DFT results

With transition-state theory on ωB97M-V//r2SCAN+rVV10, we obtain for HfCl4 adsorbed on a full inhibitor layer of p-toluidine (bound by toluidine + OH* → C7H8N* + H2O; 4.2 per nm²) on amorphous HfO₂ surface bearing 6.7 OH groups per nm² (1.19 nm² supercell, gas pressure 10 Pa) (remark: not checked against measurements; one patch of a glass that a learned potential made; with estimated vibrations) a log10 of the equilibrium fractional coverage by the intact molecule at 250 °C, ignoring reactions of -9.1.